[BEEF-vdW] Al4Hf2Y (space group I4/mmm, no. 139), +1.6% biaxial strain in the (001) plane: strain-induced change in total energy = 6.222 meV per atom, ⟨σ_∥⟩ (tension positive) = 3.031 GPa
[CHGNet 0.3.0 (machine-learned potential)] K2NiF4-type Ca2GeO4 (space group I4/mmm), +1.5% biaxial strain in the (100) plane, other dimensions held: strain-induced change in total energy = 5.252 meV per atom, ⟨σ_∥⟩ (tension positive) = 4.492 GPa
[PET-OMat-S (machine-learned potential)] Mo4AlGeC2 (space group P-6m2), -1.2% biaxial strain in the (10-10) plane: strain-induced change in total energy = 3.926 meV per atom, ⟨σ_∥⟩ (tension positive) = -3.951 GPa
[EAM (force field)] Co3CuPt2 (space group C2/m, no. 12), -1.5% biaxial strain in the (001) plane: strain-induced change in total energy = 3.228 meV per atom, ⟨σ_∥⟩ (tension positive) = -2.909 GPa